First-principles data

According to GGA-PBEsol, Si_As in BaCu2PAs (#107) (1 in 5) has a substitution energy of 0.44 eV.
At the HSEsol level, an atomically thin sheet of HfZrN2I2 (#160) (1 layer) (remark: doubtful) shows an ionization potential of 5.60 eV.
At the PET-OMat-S (machine-learned potential) level, the (11-20) surface of MnSb (P63/mmc) (6.0 Å film) shows a surface energy of 0.93 J/m².
According to GGA-PBE, Cl substituting for Se in antifluorite Li2Se (Fm-3m) (1 in 16) has a substitution energy of 1.29 eV.
At the r²SCAN level, W_Zr in AlZr (#187) (1 in 18) shows a substitution energy of 0.60 eV.
According to GGA-PBE, a neutral Si-on-W antisite in WMoGeSi3 (P21/m) (24-atom cell) has a density of states within about 0.4 eV of the Fermi level of 0.328 states/eV per atom.
At the PBE+D3(BJ) level, MgSbSe3 (#148) shows a hole mass (harmonic mean over directions) of 0.905 m_e.
At the GGA-PBE level, Cd2Sn2As3P (#5) shows a volume of 28.6 Å³ per atom.
At the DFT-LDA level, In_Zr in ZrNbO4 (#115) (1 in 4) (remark: doubtful) shows a density of states within about 0.4 eV of the Fermi level of 0.413 states/eV per atom.
According to GGA-PBEsol, TaSi (#194) (remark: doubtful) has a mean Fermi velocity of 3.871 10⁵ m/s.
At the HSE06@PBE level, Vac_Te (q = 0) (site 2 of 3) in a sheet of ordered Sb2Se0.5Te2.5 (20-atom cell) (remark: doubtful) shows a computed widest gap near the Fermi level of 0.434 eV.
According to HSE, Cd_Al (site 3 of 3) in LuAl3N4 (#156) (16.7% Cd) (remark: doubtful) has a computed widest gap near the Fermi level of 2.128 eV, a net spin moment of the cell of 0.120 μB and a largest spin moment on one atom of 0.100 μB.